First-principles data

| crystal | space group | system | functional | result |
|---|---|---|---|---|
| tetragonal FeSi₅ | I4/mcm, tetragonal | on the lattice of FeGa5 | HSE06 | density of states within about 0.4 eV of the Fermi energy 0.281 states/eV per atom; spin polarisation near the Fermi level 37.99 %; maximum site-projected spin moment 2.986 μ_B |
| monoclinic Zn₂Hf₂GeO₈ | C2/m, monoclinic | - | PBEsol | ΔHf -2.41 eV atom⁻¹ |